Relaxed structures from a DFT study of these cases:
- tetrakis(tert-butoxo)hafnium adsorbed on bare TiN(100)
- the reaction Hf(OtBu)4 → C16H35HfO4* + H* (by C-H scission, with the H going to the surface's N; Hf(OtBu)4 = tetrakis(tert-butoxo)hafnium) on bare TiN(100)
- the reaction Hf(OtBu)4 → Hf(OtBu)3* + OtBu* (Hf(OtBu)4 = tetrakis(tert-butoxo)hafnium) on bare TiN(100)

They can include metastable forms and reference structures, such as a clean host or a free molecule. Learned potentials proposed many of the starting structures, and made any amorphous part.

A slab (C16H36HfN80O4Ti80), relaxed in r2SCAN+rVV10 with the first 80 atoms held:
217
Lattice="13.3585 0 0 0 13.3585 0 0 0 30" pbc="T T F"
N 0 0 6
N 6.679 0 6
Ti 4.676 0.668 6
Ti 11.355 0.668 6
N 2.672 1.336 6
N 9.351 1.336 6
Ti 0.668 2.004 6
Ti 7.347 2.004 6
N 5.343 2.672 6
N 12.023 2.672 6
Ti 3.34 3.34 6
Ti 10.019 3.34 6
N 1.336 4.008 6
N 8.015 4.008 6
Ti 6.011 4.676 6
Ti 12.691 4.676 6
N 4.008 5.343 6
N 10.687 5.343 6
Ti 2.004 6.011 6
Ti 8.683 6.011 6
N 0 6.679 6
N 6.679 6.679 6
Ti 4.676 7.347 6
Ti 11.355 7.347 6
N 2.672 8.015 6
N 9.351 8.015 6
Ti 0.668 8.683 6
Ti 7.347 8.683 6
N 5.343 9.351 6
N 12.023 9.351 6
Ti 3.34 10.019 6
Ti 10.019 10.019 6
N 1.336 10.687 6
N 8.015 10.687 6
Ti 6.011 11.355 6
Ti 12.691 11.355 6
N 4.008 12.023 6
N 10.687 12.023 6
Ti 2.004 12.691 6
Ti 8.683 12.691 6
Ti 0 0 8.112
Ti 6.679 0 8.112
N 4.676 0.668 8.112
N 11.355 0.668 8.112
Ti 2.672 1.336 8.112
Ti 9.351 1.336 8.112
N 0.668 2.004 8.112
N 7.347 2.004 8.112
Ti 5.343 2.672 8.112
Ti 12.023 2.672 8.112
N 3.34 3.34 8.112
N 10.019 3.34 8.112
Ti 1.336 4.008 8.112
Ti 8.015 4.008 8.112
N 6.011 4.676 8.112
N 12.691 4.676 8.112
Ti 4.008 5.343 8.112
Ti 10.687 5.343 8.112
N 2.004 6.011 8.112
N 8.683 6.011 8.112
Ti 0 6.679 8.112
Ti 6.679 6.679 8.112
N 4.676 7.347 8.112
N 11.355 7.347 8.112
Ti 2.672 8.015 8.112
Ti 9.351 8.015 8.112
N 0.668 8.683 8.112
N 7.347 8.683 8.112
Ti 5.343 9.351 8.112
Ti 12.023 9.351 8.112
N 3.34 10.019 8.112
N 10.019 10.019 8.112
Ti 1.336 10.687 8.112
Ti 8.015 10.687 8.112
N 6.011 11.355 8.112
N 12.691 11.355 8.112
Ti 4.008 12.023 8.112
Ti 10.687 12.023 8.112
N 2.004 12.691 8.112
N 8.683 12.691 8.112
N 6.675 0.003 10.228
Ti 4.65 0.654 10.237
Ti 11.377 0.653 10.238
N 9.353 1.336 10.232
Ti 0.681 1.979 10.236
Ti 7.339 2.001 10.218
N 5.339 2.672 10.234
N 12.022 2.669 10.234
Ti 3.324 3.319 10.238
Ti 10.009 3.349 10.219
N 1.334 4.004 10.228
N 8.013 4.006 10.234
Ti 6.021 4.683 10.219
Ti 12.697 4.667 10.219
N 4.009 5.341 10.231
N 10.689 5.34 10.234
Ti 2.004 6.01 10.221
Ti 8.684 6.013 10.216
N 0 6.682 10.232
N 6.677 6.682 10.234
Ti 11.345 7.338 10.219
Ti 4.671 7.357 10.219
N 2.674 8.019 10.228
N 9.353 8.018 10.234
Ti 0.683 8.705 10.238
Ti 7.355 8.674 10.219
N 5.344 9.355 10.234
N 12.027 9.351 10.234
Ti 3.326 10.045 10.237
Ti 10.029 10.025 10.218
N 8.013 10.686 10.231
Ti 5.99 11.369 10.238
Ti 12.715 11.368 10.237
N 10.691 12.021 10.228
Ti 8.682 12.69 10.221
N 2.668 1.329 10.269
N 1.339 10.694 10.269
N 4 12.026 10.268
N 0.007 13.355 10.269
Ti 2.003 12.691 10.414
Ti 6.7 0.02 12.236
Ti 9.352 1.341 12.216
Ti 5.366 2.682 12.219
Ti 12.012 2.695 12.219
Ti 1.317 4.027 12.236
Ti 8.015 4.007 12.23
Ti 4.013 5.343 12.217
Ti 10.687 5.344 12.23
Ti 6.68 6.679 12.229
Ti 13.353 6.68 12.216
Ti 2.69 7.995 12.236
Ti 9.351 8.016 12.23
Ti 5.353 9.327 12.22
Ti 12 9.34 12.22
Ti 8.014 10.681 12.216
Ti 10.667 12.004 12.236
N 0.645 2.023 12.35
N 3.362 9.999 12.35
N 12.672 11.332 12.349
Ti 13.252 0.029 12.385
N 4.695 0.691 12.35
N 11.32 0.685 12.362
Ti 2.7 1.442 12.385
N 7.353 2.013 12.388
N 10.014 3.347 12.387
N 3.357 3.374 12.362
N 6.018 4.681 12.388
N 12.681 4.681 12.388
N 2.004 6.011 12.379
N 8.683 6.012 12.385
N 4.685 7.341 12.387
N 11.348 7.342 12.387
N 0.651 8.649 12.362
N 7.352 8.676 12.388
N 10.014 10.009 12.387
Ti 1.308 10.581 12.384
N 6.046 11.337 12.362
Ti 4.116 11.995 12.384
N 8.683 12.691 12.379
N 2.004 12.691 12.511
H 2.167 4.21 14.384
H 1.84 7.812 14.386
H 6.882 12.525 14.383
H 10.483 12.855 14.384
Hf 2.004 12.69 14.505
O 2.574 1.345 14.608
O 1.433 10.678 14.609
O 4.017 12.122 14.609
O 13.349 13.259 14.609
H 5.833 0.591 14.737
H 11.409 1.72 14.692
H 0.744 3.158 14.733
H 4.391 3.285 14.693
H 12.973 8.739 14.693
H 3.262 8.866 14.736
H 5.955 10.301 14.693
H 11.536 11.432 14.733
C 1.679 3.565 15.123
C 2.328 8.458 15.126
C 11.128 12.366 15.123
C 6.239 13.013 15.125
C 2.611 2.423 15.549
C 1.396 9.601 15.551
C 5.095 12.082 15.55
C 12.27 13.298 15.55
C 11.753 1.371 15.669
C 4.042 2.94 15.669
C 13.322 9.083 15.67
C 5.611 10.65 15.669
H 12.528 2.046 16.032
H 4.717 2.165 16.032
H 1.444 4.209 15.975
H 2.563 7.816 15.978
H 12.647 9.859 16.032
H 4.835 9.976 16.032
H 10.485 12.131 15.975
H 6.883 13.245 15.976
H 10.904 1.417 16.357
H 4.088 3.788 16.358
H 13.275 8.236 16.359
H 6.459 10.603 16.358
H 4.437 0.296 16.875
H 1.038 1.762 16.873
C 2.114 1.926 16.908
C 1.892 10.097 16.909
H 2.967 10.259 16.875
H 12.929 11.726 16.875
C 4.6 12.579 16.909
C 12.765 12.802 16.909
H 2.603 0.996 17.2
H 1.403 11.028 17.201
H 3.67 12.09 17.202
H 0.336 13.291 17.203
H 2.314 2.666 17.685
H 1.69 9.358 17.687
H 5.341 12.378 17.686
H 12.024 13.002 17.685

A slab (C16H36HfN80O4Ti80), relaxed in r2SCAN+rVV10 with the first 80 atoms held:
217
Lattice="13.3585 0 0 0 13.3585 0 0 0 30" pbc="T T F"
N 0 0 6
N 6.679 0 6
Ti 4.676 0.668 6
Ti 11.355 0.668 6
N 2.672 1.336 6
N 9.351 1.336 6
Ti 0.668 2.004 6
Ti 7.347 2.004 6
N 5.343 2.672 6
N 12.023 2.672 6
Ti 3.34 3.34 6
Ti 10.019 3.34 6
N 1.336 4.008 6
N 8.015 4.008 6
Ti 6.011 4.676 6
Ti 12.691 4.676 6
N 4.008 5.343 6
N 10.687 5.343 6
Ti 2.004 6.011 6
Ti 8.683 6.011 6
N 0 6.679 6
N 6.679 6.679 6
Ti 4.676 7.347 6
Ti 11.355 7.347 6
N 2.672 8.015 6
N 9.351 8.015 6
Ti 0.668 8.683 6
Ti 7.347 8.683 6
N 5.343 9.351 6
N 12.023 9.351 6
Ti 3.34 10.019 6
Ti 10.019 10.019 6
N 1.336 10.687 6
N 8.015 10.687 6
Ti 6.011 11.355 6
Ti 12.691 11.355 6
N 4.008 12.023 6
N 10.687 12.023 6
Ti 2.004 12.691 6
Ti 8.683 12.691 6
Ti 0 0 8.112
Ti 6.679 0 8.112
N 4.676 0.668 8.112
N 11.355 0.668 8.112
Ti 2.672 1.336 8.112
Ti 9.351 1.336 8.112
N 0.668 2.004 8.112
N 7.347 2.004 8.112
Ti 5.343 2.672 8.112
Ti 12.023 2.672 8.112
N 3.34 3.34 8.112
N 10.019 3.34 8.112
Ti 1.336 4.008 8.112
Ti 8.015 4.008 8.112
N 6.011 4.676 8.112
N 12.691 4.676 8.112
Ti 4.008 5.343 8.112
Ti 10.687 5.343 8.112
N 2.004 6.011 8.112
N 8.683 6.011 8.112
Ti 0 6.679 8.112
Ti 6.679 6.679 8.112
N 4.676 7.347 8.112
N 11.355 7.347 8.112
Ti 2.672 8.015 8.112
Ti 9.351 8.015 8.112
N 0.668 8.683 8.112
N 7.347 8.683 8.112
Ti 5.343 9.351 8.112
Ti 12.023 9.351 8.112
N 3.34 10.019 8.112
N 10.019 10.019 8.112
Ti 1.336 10.687 8.112
Ti 8.015 10.687 8.112
N 6.011 11.355 8.112
N 12.691 11.355 8.112
Ti 4.008 12.023 8.112
Ti 10.687 12.023 8.112
N 2.004 12.691 8.112
N 8.683 12.691 8.112
N 6.675 0 10.234
Ti 4.66 0.646 10.237
Ti 11.346 0.678 10.219
N 2.669 1.332 10.228
N 9.348 1.334 10.234
Ti 0.672 1.995 10.218
Ti 7.356 2.013 10.219
N 5.344 2.669 10.232
N 12.024 2.669 10.234
Ti 3.34 3.34 10.222
Ti 10.019 3.34 10.215
N 1.335 4.01 10.232
N 8.013 4.01 10.234
Ti 6.006 4.685 10.219
Ti 12.681 4.667 10.22
N 4.009 5.347 10.228
N 10.689 5.345 10.234
Ti 2.019 6.033 10.238
Ti 8.692 6.002 10.219
N 0.004 6.679 10.234
N 6.679 6.684 10.234
Ti 4.662 7.372 10.236
Ti 11.364 7.352 10.218
N 9.348 8.014 10.232
Ti 0.693 8.696 10.236
Ti 7.325 8.698 10.237
N 12.026 9.349 10.228
Ti 10.019 10.019 10.221
N 8.011 10.689 10.228
Ti 5.986 11.341 10.236
Ti 12.712 11.34 10.237
N 10.689 12.023 10.232
Ti 2.017 12.666 10.236
Ti 8.673 12.686 10.218
N -0.001 13.354 10.234
N 2.675 8.022 10.268
N 5.336 9.354 10.268
N 1.343 10.684 10.268
N 4.004 12.016 10.268
Ti 3.339 10.019 10.415
Ti 6.702 0.011 12.219
Ti 13.348 0.023 12.219
Ti 9.349 1.335 12.23
Ti 2.653 1.356 12.236
Ti 5.349 2.671 12.216
Ti 12.023 2.67 12.23
Ti 1.33 4.008 12.217
Ti 8.014 4.009 12.23
Ti 4.026 5.323 12.236
Ti 10.688 5.344 12.23
Ti 6.69 6.656 12.219
Ti 13.336 6.669 12.219
Ti 9.35 8.01 12.217
Ti 12.003 9.332 12.236
Ti 8.035 10.706 12.236
Ti 10.687 12.028 12.216
N 4.698 7.328 12.349
N 0.649 8.66 12.348
N 6.03 11.378 12.349
N 1.981 12.71 12.349
N 4.692 0.703 12.361
N 11.349 0.675 12.388
N 0.658 2.009 12.388
N 7.354 2.009 12.388
N 3.339 3.34 12.38
N 10.019 3.34 12.384
N 6.021 4.67 12.388
N 12.684 4.67 12.388
N 1.986 5.977 12.362
N 8.688 6.005 12.388
N 11.349 7.337 12.388
Ti 2.643 7.91 12.384
N 7.381 8.666 12.362
Ti 5.449 9.322 12.384
N 10.019 10.019 12.38
Ti 1.23 10.716 12.384
N 12.656 11.372 12.361
Ti 4.036 12.129 12.384
N 8.688 12.7 12.388
N 3.339 10.019 12.509
H 3.494 1.541 14.387
H 3.186 5.137 14.392
H 8.22 9.866 14.39
H 11.816 10.171 14.39
Hf 3.34 10.02 14.503
O 2.764 8.009 14.606
O 5.35 9.445 14.609
O 1.328 10.594 14.604
O 3.913 12.031 14.609
H 2.08 0.473 14.728
H 5.726 0.619 14.686
H 0.952 6.065 14.691
H 4.598 6.213 14.717
H 7.293 7.633 14.692
H 12.888 8.759 14.725
H 7.146 11.279 14.718
H 12.745 12.407 14.685
C 3.009 0.889 15.123
C 3.674 5.795 15.12
C 12.473 9.687 15.122
C 7.564 10.354 15.12
C 2.733 6.93 15.547
C 6.429 9.414 15.549
C 0.25 10.628 15.545
C 3.949 13.111 15.548
C 5.379 0.276 15.664
C 1.304 6.406 15.668
C 6.954 7.985 15.669
C 13.084 12.057 15.663
H 2.764 1.525 15.976
H 3.928 5.165 15.976
H 0.627 7.177 16.037
H 6.184 7.308 16.04
H 11.84 9.439 15.978
H 8.197 10.608 15.974
H 0.497 12.734 16.031
H 6.057 12.862 16.028
H 5.424 1.126 16.349
H 12.232 12.099 16.346
H 1.263 5.554 16.352
H 7.807 7.945 16.352
C 3.228 7.428 16.906
H 4.302 7.598 16.869
H 0.913 9.061 16.874
C 5.933 9.91 16.908
C 0.749 10.136 16.905
H 5.77 10.985 16.874
H 2.381 12.455 16.881
C 3.457 12.618 16.91
H 2.733 8.355 17.2
H 5.003 9.421 17.202
H 1.678 10.629 17.194
H 3.948 11.689 17.204
H 3.661 0.002 17.684
H 3.033 6.686 17.682
H 6.674 9.709 17.684
H 0.009 10.339 17.682

A slab (C16H36HfN80O4Ti80), relaxed in r2SCAN+rVV10 with the first 80 atoms held:
217
Lattice="13.3585 0 0 0 13.3585 0 0 0 30" pbc="T T F"
N 0 0 6
N 6.679 0 6
Ti 4.676 0.668 6
Ti 11.355 0.668 6
N 2.672 1.336 6
N 9.351 1.336 6
Ti 0.668 2.004 6
Ti 7.347 2.004 6
N 5.343 2.672 6
N 12.023 2.672 6
Ti 3.34 3.34 6
Ti 10.019 3.34 6
N 1.336 4.008 6
N 8.015 4.008 6
Ti 6.011 4.676 6
Ti 12.691 4.676 6
N 4.008 5.343 6
N 10.687 5.343 6
Ti 2.004 6.011 6
Ti 8.683 6.011 6
N 0 6.679 6
N 6.679 6.679 6
Ti 4.676 7.347 6
Ti 11.355 7.347 6
N 2.672 8.015 6
N 9.351 8.015 6
Ti 0.668 8.683 6
Ti 7.347 8.683 6
N 5.343 9.351 6
N 12.023 9.351 6
Ti 3.34 10.019 6
Ti 10.019 10.019 6
N 1.336 10.687 6
N 8.015 10.687 6
Ti 6.011 11.355 6
Ti 12.691 11.355 6
N 4.008 12.023 6
N 10.687 12.023 6
Ti 2.004 12.691 6
Ti 8.683 12.691 6
Ti 0 0 8.112
Ti 6.679 0 8.112
N 4.676 0.668 8.112
N 11.355 0.668 8.112
Ti 2.672 1.336 8.112
Ti 9.351 1.336 8.112
N 0.668 2.004 8.112
N 7.347 2.004 8.112
Ti 5.343 2.672 8.112
Ti 12.023 2.672 8.112
N 3.34 3.34 8.112
N 10.019 3.34 8.112
Ti 1.336 4.008 8.112
Ti 8.015 4.008 8.112
N 6.011 4.676 8.112
N 12.691 4.676 8.112
Ti 4.008 5.343 8.112
Ti 10.687 5.343 8.112
N 2.004 6.011 8.112
N 8.683 6.011 8.112
Ti 0 6.679 8.112
Ti 6.679 6.679 8.112
N 4.676 7.347 8.112
N 11.355 7.347 8.112
Ti 2.672 8.015 8.112
Ti 9.351 8.015 8.112
N 0.668 8.683 8.112
N 7.347 8.683 8.112
Ti 5.343 9.351 8.112
Ti 12.023 9.351 8.112
N 3.34 10.019 8.112
N 10.019 10.019 8.112
Ti 1.336 10.687 8.112
Ti 8.015 10.687 8.112
N 6.011 11.355 8.112
N 12.691 11.355 8.112
Ti 4.008 12.023 8.112
Ti 10.687 12.023 8.112
N 2.004 12.691 8.112
N 8.683 12.691 8.112
N 6.678 0.003 10.226
Ti 11.378 0.648 10.231
Ti 4.651 0.654 10.229
N 9.354 1.334 10.23
Ti 0.684 2.003 10.235
Ti 7.337 2.002 10.225
N 5.334 2.674 10.231
N 12.018 2.668 10.233
Ti 3.307 3.331 10.239
Ti 10.01 3.35 10.212
N 8.015 4.007 10.231
Ti 6.02 4.683 10.223
Ti 12.706 4.665 10.215
N 4.009 5.342 10.23
N 10.692 5.341 10.232
Ti 1.997 5.989 10.23
Ti 8.685 6.012 10.215
N -0.001 6.682 10.235
N 6.681 6.686 10.231
Ti 11.347 7.341 10.22
Ti 4.671 7.354 10.226
N 2.673 8.018 10.228
N 9.355 8.018 10.233
Ti 0.682 8.701 10.229
Ti 7.359 8.679 10.216
N 12.027 9.348 10.232
N 5.344 9.357 10.233
Ti 3.327 10.05 10.228
Ti 10.029 10.027 10.219
N 8.012 10.685 10.232
Ti 5.993 11.371 10.233
Ti 12.711 11.359 10.233
N 10.692 12.021 10.225
Ti 8.684 12.684 10.22
N 2.667 1.333 10.256
N 1.331 4.005 10.26
N 1.338 10.694 10.269
N 4.001 12.025 10.266
N 0.006 13.357 10.264
Ti 2.003 12.701 10.413
Ti 6.701 0.007 12.233
Ti 9.343 1.341 12.215
Ti 5.434 2.652 12.212
Ti 11.996 2.676 12.22
Ti 8.027 4.017 12.228
Ti 10.693 5.344 12.226
Ti 4.053 5.441 12.21
Ti 0 6.691 12.22
Ti 6.699 6.686 12.227
Ti 2.678 8.013 12.233
Ti 9.354 8.014 12.229
Ti 5.348 9.321 12.22
Ti 12.005 9.336 12.219
Ti 8.012 10.681 12.218
Ti 10.669 12.008 12.234
N 4.701 0.685 12.339
N 0.634 2.009 12.326
N 3.362 10.005 12.344
N 12.667 11.332 12.341
Ti 13.252 0.032 12.378
N 11.313 0.68 12.353
Ti 2.68 1.337 12.362
N 7.364 2.01 12.4
N 10.013 3.346 12.382
N 3.406 3.356 12.381
Ti 1.223 4.032 12.398
N 6.023 4.682 12.387
N 12.673 4.68 12.403
N 2.01 6.014 12.369
N 8.687 6.014 12.384
N 11.348 7.346 12.388
N 4.691 7.357 12.403
N 0.651 8.658 12.357
N 7.36 8.681 12.386
N 10.016 10.01 12.384
Ti 1.312 10.597 12.39
N 6.047 11.336 12.365
Ti 4.114 11.994 12.388
N 8.685 12.684 12.379
N 1.993 12.672 12.5
H 2.978 3.52 13.335
H 1.841 7.836 14.385
H 6.824 12.641 14.412
H 10.46 12.777 14.39
O 2.557 1.378 14.528
Hf 1.982 12.73 14.503
H 11.273 1.66 14.633
C 1.634 3.682 14.643
O 1.424 10.701 14.606
O 3.995 12.144 14.587
O 13.325 13.29 14.592
H 5.75 0.697 14.743
H 4.453 3.331 14.651
H 12.957 8.774 14.697
H 3.26 8.894 14.74
H 11.586 11.408 14.731
H 0.577 3.457 14.836
H 5.994 10.408 14.803
H 1.844 4.641 15.135
C 2.325 8.483 15.126
C 11.14 12.323 15.122
C 6.166 13.13 15.142
C 2.489 2.6 15.326
C 12.24 13.313 15.53
C 11.654 1.362 15.613
C 3.922 3.089 15.575
C 1.389 9.623 15.55
C 5.039 12.181 15.566
C 13.318 9.104 15.675
C 5.6 10.774 15.754
H 12.393 2.093 15.938
H 6.802 0.017 15.997
H 2.557 7.839 15.978
H 10.517 12.063 15.982
H 4.507 2.333 16.103
H 12.647 9.874 16.058
H 4.833 10.082 16.103
H 3.906 3.995 16.185
H 10.816 1.383 16.315
H 13.278 8.245 16.349
H 0.866 1.887 16.539
H 6.417 10.778 16.48
H 4.174 0.405 16.742
C 1.886 2.232 16.68
C 1.884 10.119 16.909
H 2.959 10.285 16.877
H 12.977 11.807 16.886
C 4.458 12.719 16.873
C 12.76 12.874 16.9
H 0.305 0.061 17.18
H 2.461 1.452 17.192
H 1.392 11.047 17.204
H 3.58 12.151 17.184
H 1.858 3.109 17.329
H 1.684 9.376 17.684
H 5.19 12.666 17.681
H 12.01 13.052 17.673

A slab (C16H36HfN80O4Ti80), relaxed in r2SCAN+rVV10 with the first 80 atoms held:
217
Lattice="13.3585 0 0 0 13.3585 0 0 0 30" pbc="T T F"
N 0 0 6
N 6.679 0 6
Ti 4.676 0.668 6
Ti 11.355 0.668 6
N 2.672 1.336 6
N 9.351 1.336 6
Ti 0.668 2.004 6
Ti 7.347 2.004 6
N 5.343 2.672 6
N 12.023 2.672 6
Ti 3.34 3.34 6
Ti 10.019 3.34 6
N 1.336 4.008 6
N 8.015 4.008 6
Ti 6.011 4.676 6
Ti 12.691 4.676 6
N 4.008 5.343 6
N 10.687 5.343 6
Ti 2.004 6.011 6
Ti 8.683 6.011 6
N 0 6.679 6
N 6.679 6.679 6
Ti 4.676 7.347 6
Ti 11.355 7.347 6
N 2.672 8.015 6
N 9.351 8.015 6
Ti 0.668 8.683 6
Ti 7.347 8.683 6
N 5.343 9.351 6
N 12.023 9.351 6
Ti 3.34 10.019 6
Ti 10.019 10.019 6
N 1.336 10.687 6
N 8.015 10.687 6
Ti 6.011 11.355 6
Ti 12.691 11.355 6
N 4.008 12.023 6
N 10.687 12.023 6
Ti 2.004 12.691 6
Ti 8.683 12.691 6
Ti 0 0 8.112
Ti 6.679 0 8.112
N 4.676 0.668 8.112
N 11.355 0.668 8.112
Ti 2.672 1.336 8.112
Ti 9.351 1.336 8.112
N 0.668 2.004 8.112
N 7.347 2.004 8.112
Ti 5.343 2.672 8.112
Ti 12.023 2.672 8.112
N 3.34 3.34 8.112
N 10.019 3.34 8.112
Ti 1.336 4.008 8.112
Ti 8.015 4.008 8.112
N 6.011 4.676 8.112
N 12.691 4.676 8.112
Ti 4.008 5.343 8.112
Ti 10.687 5.343 8.112
N 2.004 6.011 8.112
N 8.683 6.011 8.112
Ti 0 6.679 8.112
Ti 6.679 6.679 8.112
N 4.676 7.347 8.112
N 11.355 7.347 8.112
Ti 2.672 8.015 8.112
Ti 9.351 8.015 8.112
N 0.668 8.683 8.112
N 7.347 8.683 8.112
Ti 5.343 9.351 8.112
Ti 12.023 9.351 8.112
N 3.34 10.019 8.112
N 10.019 10.019 8.112
Ti 1.336 10.687 8.112
Ti 8.015 10.687 8.112
N 6.011 11.355 8.112
N 12.691 11.355 8.112
Ti 4.008 12.023 8.112
Ti 10.687 12.023 8.112
N 2.004 12.691 8.112
N 8.683 12.691 8.112
N 6.672 0.002 10.229
Ti 4.647 0.674 10.23
Ti 0.685 1.997 10.227
Ti 7.367 1.991 10.238
N 5.346 2.672 10.239
Ti 3.323 3.311 10.216
Ti 10.022 3.321 10.233
N 1.336 4.01 10.231
N 8.014 4.006 10.238
Ti 12.683 4.648 10.235
Ti 6.005 4.684 10.225
N 4.005 5.335 10.239
N 10.686 5.341 10.235
Ti 2.014 6.012 10.226
Ti 8.683 6.01 10.223
N 0.002 6.671 10.232
N 6.679 6.678 10.236
Ti 4.677 7.35 10.222
Ti 11.358 7.349 10.218
N 2.673 8.015 10.235
N 9.349 8.011 10.234
Ti 0.67 8.682 10.213
Ti 7.339 8.676 10.221
N 12.025 9.348 10.229
N 5.343 9.354 10.238
Ti 3.342 10.016 10.229
Ti 10.018 10.012 10.213
N 1.342 10.693 10.234
N 8.014 10.686 10.236
Ti 6.01 11.361 10.23
Ti 12.692 11.354 10.218
N 4.011 12.02 10.235
Ti 2.026 12.717 10.21
Ti 8.692 12.704 10.224
N 13.353 0.002 10.253
N 2.672 1.336 10.27
N 9.35 1.336 10.255
N 12.03 2.671 10.256
N 10.691 12.03 10.254
Ti 11.344 0.698 10.386
Ti 5.336 2.673 12.224
Ti 1.359 4.005 12.233
Ti 8.011 4.024 12.23
Ti 4.013 5.352 12.229
Ti 10.672 5.36 12.227
Ti 0.003 6.681 12.218
Ti 6.682 6.68 12.234
Ti 2.671 8.015 12.232
Ti 9.352 8.017 12.229
Ti 12.037 9.334 12.223
Ti 5.344 9.353 12.237
Ti 1.336 10.658 12.221
Ti 8.002 10.675 12.226
Ti 10.665 11.931 12.248
Ti 4.002 12.026 12.238
Ti 0.087 13.324 12.244
Ti 6.688 13.336 12.225
N 0.685 2.002 12.334
N 12.702 4.711 12.346
N 2.007 12.668 12.346
N 4.683 0.67 12.355
Ti 9.279 1.351 12.36
N 7.319 2.013 12.364
Ti 12.051 2.758 12.352
N 3.35 3.352 12.357
N 10.011 3.36 12.378
N 6.009 4.68 12.393
N 2.011 6.015 12.386
N 8.678 6.016 12.392
N 4.676 7.347 12.39
N 11.355 7.346 12.388
N 0.672 8.677 12.389
N 7.344 8.679 12.389
N 3.341 10.014 12.392
N 10.018 10.005 12.391
N 6.012 11.348 12.393
N 12.699 11.337 12.374
N 8.676 12.665 12.359
N 11.359 0.669 12.496
Ti 2.681 1.347 12.579
O 2.61 1.299 14.437
H 6.681 0.59 14.47
H 0.746 4.664 14.486
Hf 11.353 0.802 14.562
O 9.385 1.191 14.579
O 12.121 2.664 14.552
H 11.841 5.374 14.639
H 4.579 12.812 14.649
H 7.389 2.922 14.811
H 0.003 10.839 14.759
H 1.267 3.037 15.047
H 7.747 12.601 14.99
H 5.075 1.905 15.104
H 10.888 10.465 15.051
H 2.987 12.147 15.102
C 7.305 0.197 15.281
C 0.687 3.929 15.298
C 3.796 12.812 15.414
C 3.248 0.872 15.608
C 8.398 1.2 15.628
C 12.587 3.571 15.573
C 11.699 4.81 15.565
C 7.864 2.621 15.748
H 10.648 4.528 15.654
C 0.113 10.951 15.841
O 11.916 12.783 15.795
C 4.36 1.869 15.929
H 3.931 2.866 16.05
H 8.685 3.308 15.963
H 0.956 11.613 16.042
H 6.64 0.039 16.13
C 11.017 10.59 16.131
H 1.137 4.407 16.173
H 0.327 9.974 16.278
H 4.233 12.416 16.335
H 1.341 0.305 16.446
H 11.957 5.468 16.398
C 12.183 11.532 16.417
H 7.124 2.696 16.547
H 10.085 10.987 16.541
H 11.194 9.607 16.574
C 2.226 0.869 16.748
H 4.896 1.603 16.844
C 9.05 0.768 16.938
H 12.967 1.895 16.903
C 12.456 2.86 16.917
H 9.437 13.109 16.861
H 1.921 1.889 16.983
H 9.875 1.431 17.206
H 11.402 2.703 17.156
H 2.641 0.417 17.652
H 8.321 0.802 17.75
H 12.888 3.46 17.72
C 12.326 11.786 17.914
H 13.148 12.48 18.1
H 11.408 12.221 18.314
H 12.53 10.855 18.447
